Simulation summary

## free-standing (001) slab of monoclinic (P21/c) Hf0.5Zr0.5O2 with 6 cation layers, cations ordered in alternating Hf and Zr planes, 2 HCl per surface, in-plane cell area 27 Å²
one-shot HSE06 on r2SCAN+rVV10 orbitals and geometries results
remark: this method missed its lab check; sensitive to the arrangement of H; the k-mesh can miss a band edge
ionisation energy (from the bulk band edge, face with the higher vacuum level): 9.79 eV
ionisation energy (from the bulk band edge, face with the lower vacuum level): 9.62 eV

## Pca2_1 HfO2 (001) slab in vacuum (4 cation layers), polar axis: c, cell area: 26 Å², adsorbed H2O: 2 per face, H⁺ moved from positive to negative face: 1
r2SCAN+rVV10 results
remark: the same calculation in HSE06 missed its lab check; sensitive to the arrangement of H; the k-mesh can miss a band edge
ionisation energy (from the bulk band edge, polarization's positive face): 6.09 eV
ionisation energy (from the bulk band edge, polarization's negative face): 5.53 eV